Calculations on the band of the bend of OH bonded to Mo (one mode per cell) at the reacting site before the step O-MoCl3(OH)* + H2O → O-MoCl2(OH)2* + HCl (earlier: MoCl5 binds at O-H and loses Cl as HCl, then H2O replaces the grafted group's Cl with OH, releasing HCl) on OH-terminated α-cristobalite SiO2(101) with 4.9 single Si-OH groups per nm² (cell covering 1.6 square nanometres) with DFT (PBEsol) (remark: not checked against measurements) yield an absolute IR intensity A per cell (E-field perpendicular to the surface) of 2.0 km/mol.